Simulation summary

* initially clean asymmetric-dimer Ge(100)-p(2×2) with F added to a coverage of 6.3 × 10¹⁴ atoms/cm², recoil ejection of F from the surface, outward normal impulse on an outermost fluorine atom bound to 1 surface germanium atom, 1.28 nm² simulation cell at 0 K: r2SCAN initial length of the F–Ge bond to the surface 1.76 Å, Bader partial charge on the recoil fluorine atom before it is kicked -0.65 e